Simulation summary

1. Sc3HfCu2(110) surface (P4mm, no. 99), film 4.5 angstroms in thickness: MGGAC DOS within ~0.2 eV of E_F 0.723 states/eV per atom, spin polarisation near the Fermi level 11.69 %, largest local magnetic moment (spin contribution) 0.115 μ_B
2. ZrNiSi(100) surface (I4/mmm, no. 139), film 11.1 angstroms in thickness: DFT (PBEsol) DOS within ~0.2 eV of E_F 0.787 states/eV per atom
3. MoRuGe, (11-20) film, about 8 Å thick (on the ordered crystal's own axes): r2SCAN meta-GGA DOS within ~0.2 eV of E_F 0.826 states/eV per atom
4. Ti3Se(010) surface (Cmcm, no. 63), film 14.1 angstroms in thickness: DFT (PBEsol) DOS within ~0.2 eV of E_F 1.122 states/eV per atom
5. WMo3Ru4(11-20) surface (P-6m2, no. 187), film 6.9 angstroms in thickness: DFT (PBEsol) (remark: doubtful) DOS within ~0.2 eV of E_F 1.153 states/eV per atom
6. BaCaCu2Si2(11-20) surface (P-3m1, no. 164), film 4.1 angstroms in thickness: vdW-DF3-opt1 DOS within ~0.2 eV of E_F 0.992 states/eV per atom
7. Y2ScRh3, slab model of the (010) surface, thickness ≈ 14 Å, indexed as {110} in the underlying cubic cell, Co substituted for the outermost Rh: optB88-vdW (remark: doubtful) DOS within ~0.2 eV of E_F 0.696 states/eV per atom
8. V3Cr5(110) surface (P4/mmm, no. 123), film 10.1 angstroms in thickness: r2SCAN meta-GGA DOS within ~0.2 eV of E_F 0.851 states/eV per atom